wurtzite BeO, Ar interstitial
functional: r²SCAN with HSE06 band edges
remark: the carriers may be the host's own; a lower state may be missing; the host's gap may be too narrow
(0/2-) level relative to the valence band maximum: 8.09 eV
(0/2-) level's depth below the conduction band minimum: 1.47 eV

zircon-type ZrSiO$_{4}$, pair made of an Al dopant on a Si site and a F dopant on an O site, charge -1, spin 1/2, about Cs symmetry, nucleus: Zr with 7 O at 2.16 to 2.34 Å and 1 F at 2.25 Å, with the most spin
functional: DD-PBE0 on HSE06 geometries
Voronoi atomic spin population ρ: 0.731 electrons

the aqueous conversion of [MnBr(H2O)5]⁺ (octahedral, sextet) to [MnBr(H2O)6]⁺ (pentagonal bipyramidal, sextet), balanced by liquid water
functional: ωB97M-V/SMD//B3LYP-D4 with no outer waters
remark: not checked against measurements
standard free energy change ΔG° at 25 °C: 30.3 kJ mol⁻¹

bulk GaAs (F-43m) in which 3.12% of the gallium sites are occupied by titanium (impurity density 6.9×10²⁰ cm⁻³), periodic array of neutral dopants, at the undoped r2SCAN lattice, site symmetry -42m, no spin-orbit coupling
functional: TASK on r²SCAN geometries
remark: not checked against measurements; another form is close in energy, and other methods may prefer it
energy separation of the L valley from the lowest conduction band minimum in the undoped crystal: 0.337 eV
L-valley energy shift with respect to the CB edge due to doping: -0.032 eV

Hf (P6$_{3}$/mmc, No. 194), in tension along [10-10], other stresses relaxed
functional: DFT (r2SCAN)
elastic modulus E in the small-strain limit: 161 GPa

o-Hf$_{0.5}$Zr$_{0.5}$O$_{2}$(100)/a-SiO$_{2}$ heterostructure, Hf atom (bonded to 5 O at 1.97 to 2.24 Å and 1 N at 2.16 Å; bonded to the added N; 1.5 Å into the orthorhombic Hf0.5Zr0.5O2 from the interface) at an O vacancy with added N (charge +3; spin moment 2 μB; 0.1 Å into the orthorhombic Hf0.5Zr0.5O2 from the interface) in a stack
functional: HSE06 ΔSCF
remark: atoms' shifts narrowly missed their lab check; one small model of the interface; the alloy is an ordered stand-in; the mean of any spin-split line; includes a wider rearrangement of the stack; atoms move off their sites; the frozen core made Hf's shifts 21% too large in test molecules
Hf 4f binding energy shift with respect to the same atom without the defect: 0.85 eV

Si, Cu interstitial, neutral, 1 unpaired electron, 1e20 defects/cm³, 300 K, relaxation-time approximation
functional: HSE06 (partly with r²SCAN force constants) + T-matrix and Boltzmann transport
remark: the same calculation in r2SCAN missed its lab check; leaves out scattering by the defect's spin or reorientation
phonon frequency f_50 at 50% of the accumulated κ$_{ph}$: 2.7 THz
phonon MFP at 50% thermal conductivity accumulation: 280 nm

4H-SiC (P6$_{3}$mc, No. 186), pair made of a Si-on-C antisite defect and a Ti dopant on a Si site, 4H polytype, charge +3, spin 1/2, on the quasi-cubic site of C and the quasi-cubic site of Si, about Cs symmetry, nucleus: Ti with 2 Si at 2.25 to 2.29 Å and 4 C at 2.33 to 2.63 Å, part of the defect and with the most spin
functional: hybrid DFT (HSE06)
remark: transition-metal guests' couplings missed their lab check; the ground state is unsure; the orbital term is left out, and may be large
axial component of the ⁴⁷Ti hyperfine tensor, (A∥ − a$_{iso}$)/2: 8.46 MHz

Ge, pair made of a substitutional Al impurity and a substitutional In impurity, net spin 0 μB at charge 0 and 1 μB at charge -1
functional: hybrid DFT (HSE06)
remark: the pair isn't bound at some charges; such values missed their lab check
E$_{rel}$ (q = 0, from the q = -1 geometry): 0.09 eV
Huang-Rhys parameter for charge state 0, from the relaxed geometry of charge state -1: 6.0
energy of the effective phonon mode at charge 0, 1D configuration coordinate for the 0/-1 transition: 14 meV
E$_{rel}$ (q = -1, from the q = 0 geometry): 0.15 eV
Huang-Rhys parameter for charge state -1, from the relaxed geometry of charge state 0: 7.7
energy of the effective phonon mode at charge -1, 1D configuration coordinate for the 0/-1 transition: 19 meV

non-crystalline Ga-Zn oxide of metal composition Ga:Zn = 1:5, O atom (bonded to 1 Ga and 3 Zn; to 1 Ga and 2 Zn without the defect; 3.69 Å from the defect) at an O vacancy (charge 0; the missing O was bonded to 1 Ga and 3 Zn; nearest metals Ga at 1.4 Å, Zn at 1.7 Å, Zn at 2.0 Å, Zn at 2.3 Å and Zn at 3.4 Å)
functional: DFT (r2SCAN)
remark: such values missed their lab check; a learned potential made the glass
C_Q (e²qQ/h) of ¹⁷O: -1.11 MHz
asymmetry parameter η of the electric field gradient tensor: 0.43

reaction Ir(MeCp)(cod)* → Ir(cod)* + (MeCp)* on Ir(111) precovered with 1.2 (MeCp) per nm², 1.61 nm² cell, cod: 1,5-cyclooctadiene
functional: optB88-vdW//rev-vdW-DF2
remark: the same calculation in rev-vdW-DF2 missed its lab check on clean surfaces' barriers; the path may rise further; only an estimate, as no saddle converged
activation barrier relative to the adsorbed reactant: 1.45 eV

bare (111) slab of bixbyite-phase In$_{2}$O$_{3}$, Cl atom (in Cl3Zr; bonded to Zr, and to In of the surface; one of 2 alike) of reacted ZrCl4 (split into Cl3Zr (on In and O) and Cl (on In)), coverage 0.56 per nm²
functional: HSE06 ΔSCF on r²SCAN+rVV10 geometries
remark: not checked against measurements; other products may be lower
chemical shift ΔE$_{b}$ of the chlorine 2p3/2 binding energy relative to chlorine bonded to zirconium in ZrCl$_{4}$ vapour: -2.23 eV

non-crystalline Na$_{2}$Si$_{2}$O$_{5}$, one Ar atom, at one cell's bottleneck, in a ring of 2 Na, 5 Si and 7 O atoms, centred 1.3 Å from the nearest atom of the undisturbed glass, closest contact Ar to O 2.60 Å
functional: rev-vdW-DF2 on r²SCAN+rVV10 geometries
remark: not checked against measurements; a learned potential made the glass; bonds of the glass change
E$_{a}$ for permeation (highest transition state on the easiest route through the glass vs. the free gas): 1.66 eV
migration energy E$_{m}$ (deepest site to the peak of the lowest-barrier path across the glass): 1.47 eV

monoclinic ZrO$_{2}$, Rh dopant on a Zr site, charge 0, spin 1/2, about C1 symmetry, nucleus: Zr with 7 O at 2.07 to 2.27 Å, 3.61 Å from the atom with the most spin
functional: hybrid DFT (HSE06)
remark: hardly checked against measurements for such a metal; the isotropic part lacks core polarization
⁹¹Zr dipolar hyperfine term T (A∥ = a$_{iso}$ + 2T): -1.04 MHz

CH$_{3}$OH* dissociation to CH$_{3}$O* + H* on I/Mo(321) with 6.3 I atoms/nm², 1.11 nm² cell
functional: harmonic transition-state theory on optB88-vdW//rev-vdW-DF2
remark: the same calculation in rev-vdW-DF2 missed its lab check on clean surfaces' barriers; the layer rearranges into a higher form than its reference, and a lower one may exist
log10(k$_{f}$/s⁻¹) at 200 °C: 8.3
log10(k$_{f}$/s⁻¹) at 300 °C: 9.0
log10(k$_{f}$/s⁻¹) at 400 °C: 9.5
log10 of the reverse reaction rate per site in s⁻¹ at unit coverages and 300 °C: -1.5

additional He atom in a-Ru$_{50}$Ta$_{50}$, in one cell, at the highest saddle of the easiest endless path, with nearby atoms Ta 1.81, Ta 2.08, Ru 2.27 Å away, without zero-point energy
functional: RPBE on rescaled r²SCAN geometries
remark: not checked against measurements; for H in metallic glasses such barriers are mostly above the measured ones; a learned potential made the glass
solution energy plus diffusion barrier per atom, from He gas: 4.13 eV
activation energy for diffusion: 1.60 eV

the reaction SiH3CH3* → CH3* + SiH3* on Si-terminated NiSi2(111) precovered with 9.5 Cl per nm², 1.15 nm² cell
functional: optB88-vdW//rev-vdW-DF2
remark: the same calculation in rev-vdW-DF2 missed its lab check on clean surfaces' barriers; the surface itself rearranges; the layer rearranges into a higher form than its reference, and a lower one may exist; the barrier may be too high, as the path starts above the reactants' lowest state
reverse activation energy relative to the separately adsorbed products: 1.96 eV

monoclinic HfO2 (P21/c), S on O's site next to Ta on Hf's site, in its lowest form at each charge
functional: DD-r²SCAN
remark: the supercell may bias an open shell's anisotropy; not checked against measurements
strain derivative of the defect formation energy, dE_f/dε, for biaxial tension in the (001) plane, q = -1, E$_{F}$ at the VBM: -304 meV/%
rate of change of formation energy with axial tensile strain, stress applied along [100] only, charge -1, electron chemical potential at the valence band maximum: -72 meV/%

amorphous multicomponent oxide with In, Ga and Zn cations in a mole ratio of 1:1:2, O atom (bonded to 2 Ga and 1 Zn; 2.49 Å from the defect) at an O vacancy with one H 3.1 Å away (charge -1; as H on metal; the missing O was bonded to 2 Ga and 1 Zn; the metals nearest to the vacant site are In at 1.8 Å, Zn at 2.1 Å, Ga at 2.7 Å, In at 3.0 Å and Ga at 3.1 Å)
functional: DFT (r2SCAN)
remark: such values missed their lab check; a learned potential made the glass; it may ionize in a larger cell; metals trap two of the electrons, and in HSE06 such forms are almost never as stable as charge +1
C_Q (e²qQ/h) of ¹⁷O: 6.03 MHz
asymmetry parameter η of the electric field gradient tensor: 0.84

amorphous In-Ga oxide (In:Ga = 3:1), 14 O atoms (those within 4 Å of the defect) at an O vacancy holding one H (charge +1; as H on metal; the missing O was bonded to 4 In; nearest metals In at 2.0 Å, In at 2.2 Å, In at 2.4 Å, In at 2.6 Å and In at 3.3 Å)
functional: DFT (r2SCAN)
remark: not checked against measurements; a learned potential made the glass; without the cell's charged background, about 0.2 eV higher per unit of positive charge
average initial-state O 1s core-level binding energy shift relative to the same atoms in the defect-free structure: 0.16 eV

alpha-Al$_{2}$O$_{3}$, pair made of a C dopant on an Al site and a F dopant on an O site, charge +3, spin 1/2, about C1 symmetry, nucleus: Al with 5 O at 1.81 to 2.00 Å, 2.0 Å from the atom with the most spin
functional: r²SCAN on HSE06 geometries
remark: the isotropic part lacks core polarization
²⁷Al isotropic hyperfine coupling constant: -12.3 MHz
²⁷Al anisotropic hyperfine constant b (A∥ = a + 2b): 0.75 MHz

short-circuited capacitor of tetragonal P4mm KNbO$_{3}$(001) with VN(001) electrodes, 16 cation planes thick, ending in NbO2 below and KO above, rock-salt VN strained to fit the film, started as one domain, polarized toward the top interface, polarity named as it started
functional: r²SCAN+rVV10
remark: not checked against measurements
mean out-of-plane polar cation–anion displacement δ$_{z}$ in the bulk crystal: 0.14 angstrom

α-quartz SiO2 (P3221), vacancy of O next to interstitial H, net spin 1 μB at charge 0 and 0 μB at charge -1, in a metastable form at charge 0
functional: DD-r²SCAN
remark: one charge is never the lowest (negative U); other motions may carry the capture; one vibration describes it poorly; such barriers missed their lab check, and real ones can be far lower
nonradiative electron capture barrier in the Marcus approximation, charge state 0 before capture: 0.07 eV

wet-etch step in which HF in water breaks the Y-O bond of the Y$_{2}$O$_{3}$ cluster model Y(OH)$_{2}$(H$_{2}$O)-OY(OH)$_{2}$(H$_{2}$O), 3 further explicit waters, etchant at 1 mol/L, a path on which the metal first binds the new group
functional: PBE0-D3(BJ)/SMD//B3LYP-D4
remark: this method missed its lab check; the metal has fewer neighbors than in many solids, so may react far more easily than its film; the metal may hold too few waters; ωB97M-V's barriers on metals are below measured ones; forms with a further bridge, which can be much lower, were left out
largest free energy barrier at 25 °C measured from the reactants or any preceding minimum: 33.3 kJ mol⁻¹
common logarithm of the transition-state theory (TST) rate per bond per second in 1 molar etchant at 25 °C: 7.0

the product complex of the gas-phase protolysis Nb(N(CH3)2)5 + CH3OH → Nb(N(CH3)2)4(CH3O) + HN(CH3)2, singlet
functional: PW6B95-D3(BJ)//ωB97X-D3(BJ)
remark: not checked against measurements
H(298 K) − ΣH(free reactants, 298 K): -99.7 kJ mol⁻¹

the aqueous cleavage of the Si-F bond of Si(SiH3)3-F (a cluster model of silicon after a halogen's etch) by HO2⁻ (keeping its O-O bond), 3 further explicit waters, etchant at 1 mol/L, associative path
functional: r²SCAN-D4/SMD//B3LYP-D4
remark: this method missed its lab check; another of the molecules may react from a side branch more easily
largest free energy barrier at 25 °C measured from the reactants or any preceding minimum: 34.4 kJ mol⁻¹
common logarithm of the transition-state theory (TST) rate per bond per second in 1 molar etchant at 25 °C: 6.8

InGaZnO$_{4}$ (P2/m, No. 10), pair made of a Li dopant on a Zn site and a F interstitial, Ga and Zn ordered in rows, charge +1, spin 3/2, about C1 symmetry, nucleus: O with 1 Ga at 1.89 Å and 2 Zn at 2.00 to 2.02 Å, 5.77 Å from the atom with the most spin
functional: hybrid DFT (HSE06)
¹⁷O isotropic hyperfine coupling constant: -20.0 MHz
¹⁷O dipolar hyperfine coupling T (A∥ = a$_{iso}$ + 2T): -26.2 MHz
e²qQ/h for ¹⁷O: -6.72 MHz
η$_{Q}$: 0.21
Voronoi atomic spin population ρ: 0.476 electrons
s-orbital spin population in the atom's PAW sphere: 0.011 electrons

amorphous multicomponent oxide with In, Ga and Zn cations in a mole ratio of 3:2:1, In atom (bonded to 6 O; to 5 O without the defect; 2.52 Å from the defect) at interstitial H (charge +1; as a hydroxyl; nearest metals In at 2.5 Å, Zn at 2.5 Å, Zn at 2.8 Å, In at 2.9 Å and In at 3.0 Å)
functional: HSE06 on r²SCAN geometries
remark: such values missed their lab check, which had only other elements; a learned potential made the glass
¹¹⁵In NQCC (C_Q): 183 MHz

HfZrO4 (Pc), Sr on Hf's site next to a vacancy of O, polar orthorhombic phase, Hf and Zr in alternate (001) planes, charge 0, on the O site with 2 Hf at 2.04 to 2.13 Å and 1 Zr at 2.17 Å
functional: DFT (r2SCAN)
q$_{Bader}$(O) for one atom 2.4 Å from the defect center: -1.32 e
q$_{Bader}$(O) for one atom 2.5 Å from the defect center: -1.36 e
q$_{Bader}$(O) for one atom 2.6 Å from the defect center: -1.33 e
q$_{Bader}$(O) for one atom 2.7 Å from the defect center: -1.30 e
mean Bader charge on 2 O atoms at 2.9 Å from the defect centre: -1.33 e
q$_{Bader}$(Hf) for one atom 3.0 Å from the defect center: 2.59 e

bare RuAl(110), ordered monolayer of the carboxylic acid C12H24O3 (R-COOH → RCOO* + ½ H2, R = 11-hydroxyundecyl), 3.19 molecules per nm², 2 per cell
functional: rev-vdW-DF2
remark: r2SCAN+rVV10's magnetism here may be an artefact
number of gauche torsions along the tails, N$_{g}$: 0 per cell
mean molecule–substrate bond count: 2 per molecule
O–Al adsorption bond length (O of the molecule, Al of the surface): 1.89 angstrom
mean bond length between adsorbate O and surface Ru: 2.14 angstrom

bixbyite La$_{2}$O$_{3}$, Si dopant on an O site
functional: G₀W₀@r²SCAN + r²SCAN relaxation energies
remark: r2SCAN misplaces the host's 4f levels; the host's gap may be too narrow; not converged with the cell's size; not checked against measurements
(0/2-) level relative to the valence band maximum: 4.57 eV

ZrO$_{2}$ (polar orthorhombic Pca2₁) doped with Ba on 6.25% of the cation sublattice and charge-balanced by vacancies on 3.12% of O sites, (111) film at +2% biaxial strain, one quasi-random Zr30Ba2O62 cell, lowest unconstrained path found for polarization reversal in 32 formula units
functional: r²SCAN+rVV10
remark: the polar phase is strongly distorted
V‡ per cation site: 34.95 Å³
computed band-gap energy (at the transition state): 3.9 eV